Computed values

| compound | symmetry | case | functional | remark | result |
|---|---|---|---|---|---|
| amorphous In-Ga-Zn oxide (In:Ga:Zn = 1:1:2) | - | In atom (neighbours O at 2.13, 2.13, 2.16, 2.17 and 2.21 Å; nearest metal Zn at 2.95 Å; 6.56 Å from the defect) at an O vacancy holding one H (charge 0; as H on metal; the missing O was bonded to 1 In and 2 Zn; nearest metals Zn at 1.8 Å, Zn at 2.2 Å, Zn at 2.8 Å, In at 3.0 Å and Zn at 3.3 Å) | r²SCAN | not checked against measurements; a learned potential made the glass; it may ionize in a larger cell; this method's Ga and In couplings were 30 to 70% too small in two measured radicals; the isotropic part lacks core polarization; this form is never the stable one in HSE06 | isotropic hyperfine constant A_iso of ¹¹⁵In 153 MHz; ¹¹⁵In HFCC (smallest-magnitude principal component) 152 MHz; principal ¹¹⁵In hyperfine coupling constant of intermediate magnitude 153 MHz; largest-magnitude eigenvalue of the In-115 hyperfine matrix 155 MHz |
| B1 MgO | - | Zr replacing Mg, defects of charge +2 at 1×10²⁰ cm⁻³, 300 K, single-mode relaxation time approximation, no scattering by free electrons or holes | PBEsol (partly with r2SCAN force constants) + T-matrix and Boltzmann transport | the same calculation in r2SCAN missed its lab check on dopants that give free carriers; the defect's scattering is probably a little low | phonon frequency f_50 at 50% of the accumulated κph 6.0 THz; phonon mean free path Λ corresponding to a normalized cumulative thermal conductivity of 50% 25 nm |
| cubic AlP | - | Mg replacing Al, q = -1 | HSE | - | onsite force constant Φii of the magnesium atom along any direction 7.8 eV/Å² |
| gas-phase dissociative ionization e⁻ + SiCl2(NMe2) → SiCl(NMe2)⁺ + Cl + 2 e⁻ | - | - | PBE0-D3(BJ)//ωB97X-D3(BJ) | not checked against measurements | thermodynamic threshold energy at 0 K 11.27 eV |
| N-for-O substitution in amorphous In-Zn oxide with 1 In to every 5 Zn | - | charge 0, with N bonded to Zn at 1.89 Å, Zn at 1.90 Å, Zn at 1.91 Å, In at 2.25 Å | r²SCAN | a learned potential made the glass | Bader charge of that N -1.31 e |
| gaseous CHCl2I⁻ | - | doublet, in loosely held pieces, anion of: dichloroiodomethane | ωB97X-D3(BJ) | - | zero-point vibrational energy 0.441 eV; smallest harmonic wavenumber 33 1/cm; highest harmonic frequency ω_max 3082 1/cm |
| ZB GaAs | - | O replacing As, q = 0, 1 unpaired e⁻, off-site O | HSE06 (partly with r2SCAN force constants) + T-matrix and Boltzmann transport | the same calculation in r2SCAN missed its lab check; leaves out scattering by the defect's spin or reorientation | lattice thermal conductivity κL (300 K, 1e17 defects/cm³) 46.1 W m-1 K-1; phonon thermal conductivity at 300 K and a defect density of 1 × 10¹⁸ cm⁻³ 45.2 W m-1 K-1; phononic thermal conductivity at 300 K with 1 × 10¹⁹ defects per cubic centimetre 38.9 W m-1 K-1; lattice contribution to the thermal conductivity at 300 K with 1 × 10²⁰ defects per cm³ 22.1 W m-1 K-1; kL (300 K, defect conc. 1e21 cm⁻³) 8.31 W m-1 K-1 |
| orthorhombic Ta3N5 | - | B replacing N, Wyckoff position 4c, coordinated by 4 Ta at an average distance of 2.14 Å | DD-RSH-CAM | - | charge-state transition level (5+/2+) referenced to the VBM 1.80 eV; charge-state transition level (5+/2+) under the CBM 0.50 eV; charge-state transition level (2+/0) referenced to the VBM 2.15 eV; charge-state transition level (2+/0) under the CBM 0.15 eV |
| orthorhombic IrIn3 | Pnma, No. 62 | geometry optimized at the r²SCAN level, axis convention c < a < b | r2SCAN+SOC | - | average Fermi velocity 5.29 ×10⁵ m/s |
| H-covered AlN(0001)-2×2 with N adatoms | - | neutral Y atom on Al's site, 1.00 nm² cell | HSE06-D3(BJ)//r2SCAN+rVV10 | r2SCAN+rVV10 missed its lab check | segregation energy from the fifth atomic layer to the top atomic layer (a covered site) (negative if favourable) 0.00 eV; segregation energy from the fifth atomic layer to the top atomic layer (a site that bears an adatom) (negative if favourable) -2.20 eV; segregation energy from the fifth atomic layer to the third atomic layer (negative if favourable) -1.72 eV |
| OH adsorbed on fluorinated monoclinic HfO2(001), with 7.6 bridging F per nm² | - | coverage 0.95 per nm², intact | r2SCAN+rVV10 | one of several forms of this termination; the surface is metastable, as it has a lower form | distortion energy of the surface on adsorption 0.37 eV; adsorbate deformation energy 0.01 eV; E_int between the deformed adsorbate and surface -1.77 eV; nonlocal dispersion contribution to the adsorption energy -0.12 eV; change in zero-point energy upon adsorption 0.12 eV; highest harmonic wavenumber of the adsorbate 3776 1/cm |
| amorphous Al2O3 sandwiched between TaN(001) electrodes with 4.8 additional O atoms/nm² | - | O atom (bonded to 3 Al at 1.81 to 1.82 Å; 3.7 Å into the amorphous Al2O3 from the electrode's outer plane) in a stack | r²SCAN | one small model of the interface; the stack has a lower, rebuilt form | oxygen net charge from Bader partitioning of the ground-state density -1.73 e; number of extra electrons on the core-ionised atom in bands within approximately 1 eV of the Fermi level 0.00 |
| gas-phase reaction Sn(OEt)2 → SnH(OEt) + MeCHO | - | - | PBE0-D3(BJ) | not checked against measurements; the saddle lies below the separated products | ΔH‡_298K for a single step 119.5 kJ/mol; STS − S_reactants at 298 K and 1 bar, single step -4 J/(mol K) |
| aqueous cleavage of the B-N bond of B(OH)2-NHB(NH2)2 (a cluster model of boron nitride) by acid hydrolysis with H3O⁺ | - | plus 3 explicit H2O, etchant conc. 1 M, proceeding associatively | PBE0-D3(BJ)/SMD//B3LYP-D4 | this method missed its lab check; the change with temperature is unreliable | log10 of the Eyring rate constant per bond (s⁻¹) at 80 °C and 1 M etchant 5.3; log10 of the Eyring rate constant per bond (s⁻¹) at 160 °C and 1 M etchant 5.2 |
| BPSG oxide with atomic ratios B/Si = 3/14 and P/Si = 2/14 (simulation cell Si28B6P4O75) | - | reaction Si-O + HF → Si-F + H-O of one molecule with one Si-O bond, one 1.61 Å bond screened for low product energy, nearest neighbours 4 O for the attacked Si and 1 B plus 1 Si for the leaving O, whose bond angle is 130° | r2SCAN on r2SCAN+rVV10 geometries | the same calculation in r2SCAN+rVV10 missed its lab check on reaction energies; the glass is a bond-switching model | ΔEr with respect to the isolated gas molecule and the empty glass host (exothermic if < 0) -0.62 eV |
| pair of neutral Cr and I atoms in vacuum | - | lowest state found, E(AB) − E(A) − E(B) | scalar-relativistic CCSD(T) | not checked against measurements | interaction potential at an internuclear distance of 1.6 Å 13.58 eV; interaction potential at an internuclear distance of 1.8 Å 4.207 eV; interaction potential at an internuclear distance of 2 Å -0.212 eV; interaction potential at an internuclear distance of 2.2 Å -2.149 eV |
| gas-phase dissociation Mo(NtBu)2(NH2)2 → Mo(NtBu)(NH2)2 + NtBu | - | - | r2SCAN-D4//ωB97X-D3(BJ) | not checked against measurements; a ground state's spin is unsure | bond dissociation energy (BDE) at 0 K 5.04 eV |
| CoSi2 | - | A-type step on the (111) surface, C1 (fluorite) structure, non-reconstructed stepped (223) surface, whole Si-Co-Si sandwich outermost, one-layer steps between 15.2 Å terraces, energetically most favourable edge in PBEsol halfway between the chemical potential limits, edge coordination down to 5 at Si, surplus of 1 Si per step period over crystal and terraces | r2SCAN+rVV10 on rescaled PBEsol geometries | this method missed its lab check | step energy per repeat unit at the midpoint of the pure-element chemical potential limits 858 meV; step energy per unit length at chemical potentials midway between the pure-element limits 228.5 meV/Å; step energy per repeat unit under Co-rich conditions (Δμ_Co = 0 relative to elemental Co) 1182 meV; step energy per repeat unit under Si-rich conditions (Δμ_Si = 0 relative to elemental Si) 533 meV |
| amorphous InGaZnO4 of low density (4.75 g/cm³) | - | 24 In atoms, defect-free, quenched sample 1 | r2SCAN with semicore states | such values missed their lab check, which had only other elements; a learned potential made the glass | mean absolute ¹¹⁵In NQCC (C_Q) over all In nuclei 293 MHz; ¹¹⁵In QCC C_Q (mean magnitude over the 18 atoms with an oxygen coordination number of 5) 294 MHz; ¹¹⁵In QCC C_Q (mean magnitude over the 4 atoms with an oxygen coordination number of 6) 260 MHz |
| Ca-substituted polar orthorhombic ZrO2 with Ca on 3.12% of cation sites and 1.56% of the O sites vacant to compensate it | - | on a (001) polar-phase template at +3% epitaxial strain, in its own energetically favored orientation, one Zr31CaO63 quasirandom configuration | r²SCAN | not checked against measurements | shortest pseudocubic lattice parameter 4.993 Å; intermediate pseudocubic lattice constant 5.228 Å; longest pseudocubic lattice parameter 5.447 Å |
| SiO2 on Si0.75Ge0.25(001) strained to the silicon lattice | - | Si dangling bond (backed by two Si and one Ge, a centre of the Pb family) near the interface, 0.9 Å into the Si0.75Ge0.25 from interface 1, total charge 0, reaction: Si• + H2O → Si-OH + H | LC-ωPBE | one path at one site in one model; the released atom ends up bonded, not free; not checked against measurements | energy barrier from the initial state to the transition state 1.11 eV |
| gaseous SbF2 | - | name: antimony difluoride | B2GP-PLYP-D3(BJ)//ωB97X-D3(BJ) | not checked against measurements | IE_v 8.71 eV; IP_ad 8.63 eV; vertical electron affinity (VEA) 1.16 eV; adiabatic electron affinity 1.34 eV; anion vertical detachment energy 1.44 eV |
| V_Ge near the interface of Si0.5Ge0.5 grown pseudomorphically on Si(001) | - | 0.7 Å into the Si0.5Ge0.5 from interface 1, at a site bonded to 1 Ge + 3 Si, Fermi level at the VBM of Si0.5Ge0.5, against Ge | HISS | one site in one model; a nearby site is lower; a lower state of another sort isn't counted; includes a wider rearrangement of the stack; not checked against measurements | formation energy (q = 0) 3.90 eV; formation energy (q = -1) 4.41 eV |
| gas-phase reaction HfCp2Cl2 → HfCp2Cl + Cl | - | - | a collision-limit estimate on r2SCAN-D4//PBE0-D3(BJ) with Lindemann falloff | not checked against measurements | upper-limit log10 k (k in s⁻¹) at 300 °C with 100 Pa of N2 as bath gas -23.6 |
| oxygen vacancy in amorphous mixed In–Ga oxide, metal ratio In:Ga = 1:5 | - | averaged over samples | DD-PBE0 + transition-state theory with r2SCAN prefactors | a learned potential made the glass; not checked against measurements | log10 of the effective defect diffusivity in cm²/s at 100 °C, Fermi level at the conduction band minimum, including trapping at charge 0 -36.6; log10 of the effective defect diffusivity in cm²/s at 200 °C, Fermi level at the conduction band minimum, including trapping at charge 0 -29.0; log10 of the effective defect diffusivity in cm²/s at 300 °C, Fermi level at the conduction band minimum, including trapping at charge 0 -24.1; log10 of the effective defect diffusivity in cm²/s at 400 °C, Fermi level at the conduction band minimum, including trapping at charge 0 -20.6 |
| SiHCl3 adsorbed on the Si-terminated Mo3Si(110) surface | - | - | r2SCAN+rVV10//rev-vdW-DF2 | the same calculation in rev-vdW-DF2 missed its lab check | ΔE_ads (negative for stable adsorption) -0.52 eV; ΔEf (vs. HCl(g), SiH4(g), H2(g)) -3.05 eV |
| Cu2O(100) model of the Cu native oxide, with 5.6 bridging OH sites per nm² | - | RuO4 adsorbed, supercell area of 1.43 nm² | HSE06-D3(BJ)//r2SCAN+rVV10 | not checked against measurements; an electron probably moves on adsorption; its electronic state is in doubt | E_ads of the molecule (negative = bound) -1.46 eV |
| adsorbed SiF2 on hydroxylated alpha-Al2O3(0001), 15.3 bridging OH/nm² | - | intact molecule, surface coverage 0.73 nm^-2 | RPBE-D3//r2SCAN+rVV10 | not checked against measurements | binding energy to the surface (negative if bound) -1.23 eV |
| gas-phase proton-transfer reaction InF3 + CH3OH → In(CH3O)F2 + HF | - | - | ωB97X-D3(BJ) | - | r(In–F) of the reacting bond in the first reactant 1.92 Å; In-F Mayer BO (reacting bond, reactant 1) 0.91; q_Hirshfeld(In) in the first reactant 0.99 e; H–O bond length (reacting bond, second reactant) 0.96 Å; MBO of the reacting H–O bond in reactant 2 0.98 |
| the reaction CHCHCHCHCHCH* → CHCHCHCH* + C2H2* on Mo(110) | - | - | optB88-vdW//rev-vdW-DF2 | not checked against measurements | reaction energy at infinite separation of the adsorbed species -1.04 eV |
| clean Rh(111) surface | - | surface Rh atom (bonded to 9 Rh, and to As of the adsorbate; 0.1 Å above the adsorbate-free surface's top heavy atom) beside intact adsorbed AsH3, adsorbed at a surface density of 1.01 × 10¹⁴ per cm² | r2SCAN ΔSCF on r2SCAN+rVV10 geometries | its lab check passed, but had no case like this; at best metastable, as a reacted form is lower | Rh 3d5/2 BE (vs. EF, one-point calibration to experiment) 307.20 eV; Rh 3d5/2 core-level shift with respect to the substrate line -0.02 eV; Rh 3d5/2 core-level shift excluding final-state screening, relative to the same line of the substrate -0.26 eV; core-hole screening contribution to the Rh 3d5/2 BE shift relative to the substrate signal 0.24 eV |
| beta-Si3N4 | - | C replacing Si, charge -3, spin 1/2, about C1 symmetry, nucleus: Si with 4 N at 1.72 to 1.74 Å, 2.51 Å from the atom with the most spin | PBEsol on HSE06 geometries | this charge is never the stable one | N↑ − N↓ in the atom's Voronoi cell 0.010 electrons |